| Formula | Symmetry | System | Theory | Remark | Net magnetic moment [μB/atom] |
|---|---|---|---|---|---|
| Sr5FeCr4O14 | P-3m1 | - | PBE+U | - | 0.08 |
| MnFe2PtNi8 | P4mm | - | vdW-DF-cx | - | 1.20 |
| Rb4K2Co2O5 | C2/m | - | PBE+U | - | 0.00 |
| La4Ni3O8 (La438) | I4/mmm | -1% biaxial strain parallel to (100) | GGA-PBE | doubtful | 0.12 |